Computed values

Task: estimate the r²SCAN result for a neutral Si monovacancy in NbSi$_{2}$ (space group P3$_{2}$12) (Nb-rich limit, 27-atom supercell) (remark: doubtful: it includes the strain energy of another functional's geometry).
Answer: defect formation energy 1.8 eV

Q: What does GGA-PBE give for a neutral Pb monovacancy in PbGeC$_{2}$ (space group P$\bar{4}$m2) (32 atoms per supercell, pure elements as reference) (remark: doubtful: it includes the strain energy of another functional's geometry)?
A: The defect formation energy is 3.3 eV.

Q: What does GGA-PBE give for a neutral O monovacancy in stishovite (SiO$_{2}$) (Si-rich limit, 24-atom supercell) (remark: doubtful: it includes the strain energy of another functional's geometry)?
A: The defect formation energy is 2.3 eV.

Q: What does rSCAN give for a neutral O vacancy (next to 2 Zr) in HfZrO4 (space group P-4m2) (under -1% of biaxial strain in the (001) plane, 24-atom cell, from the pure elements) (remark: doubtful: it includes the strain energy of another functional's geometry)?
A: The defect formation energy is 6.3 eV.

Task: estimate the revPBE result for a neutral Si antisite on the Ge site in Si$_{2}$GeO$_{6}$ (space group C2) (36 atoms per supercell, pure elements as reference) (remark: doubtful: it includes the strain energy of another functional's geometry).
Answer: defect formation energy -3.4 eV

Q: What does MACE-MPA-0 (machine-learned potential) give for a neutral Ba monovacancy in Ba$_{2}$LaTaO$_{6}$ (space group R$\bar{3}$) (40 atoms per supercell, pure elements as reference)?
A: The defect formation energy is 6.2 eV.

Q: What does PET-MAD-S 1.6 (machine-learned potential) give for a neutral Hf monovacancy (next to 3 Se and 3 Te) in Hf$_{2}$SSe$_{2}$Te (space group P3m1) (24 atoms per supercell, pure elements as reference) (remark: doubtful: it includes the strain energy of another functional's geometry)?
A: The defect formation energy is 5.2 eV.

Q: What does WC give for a neutral Cd interstitial in MgCd2PAs (space group P3m1) (30-atom cell, from the pure elements) (remark: doubtful: it includes the strain energy of another functional's geometry)?
A: The defect formation energy is 2.5 eV.

Task: estimate the PET-MAD-S 1.6+D3(BJ) (machine-learned potential) result for a neutral Se vacancy (site 2 of 4) in WMo3S4Se4 (space group Cm) (24-atom cell, from the pure elements).
Answer: defect formation energy 3.3 eV

Q: What does GGA-PBE give for a neutral Pt interstitial in CaZrPt6 (space group P4/mmm) (32-atom cell, from the pure elements)?
A: The defect formation energy is 3.1 eV.

Q: What does PET-OMat-S+D3(BJ) (machine-learned potential) give for a neutral Al antisite on the Se site in Al$_{2}$SeS (space group P$\bar{6}$m2) (32 atoms per supercell, pure elements as reference)?
A: The defect formation energy is 3.6 eV.

Task: estimate the MACE-MPA-0 (machine-learned potential) result for a neutral Ti monovacancy in BaTiO$_{3}$ (space group Amm2) (-1.6% biaxial (001) strain, 30-atom supercell, elemental reference states).
Answer: defect formation energy 13.5 eV

Q: What does GGA-PBEsol give for a neutral Ga monovacancy in Na$_{2}$GaAlO$_{4}$ (space group Pc) (32 atoms per supercell, pure elements as reference)?
A: The defect formation energy is 10.2 eV.

Task: estimate the r²SCAN result for neutral interstitial C in magnesite (MgCO$_{3}$) (30 atoms per supercell, pure elements as reference) (remark: doubtful: it includes the strain energy of another functional's geometry).
Answer: defect formation energy 5.8 eV

Q: What does DFT-LDA give for a neutral Ga monovacancy (site 2 of 3) in InGa$_{5}$N$_{6}$ (space group R3) (24 atoms per supercell, pure elements as reference) (remark: doubtful: it includes the strain energy of another functional's geometry)?
A: The defect formation energy is 8.2 eV.

Q: What does GGA-PBE give for a neutral W monovacancy (site 1 of 2) in TaW$_{3}$Si$_{8}$ (space group Fmmm) (24 atoms per supercell, pure elements as reference)?
A: The defect formation energy is 4.2 eV.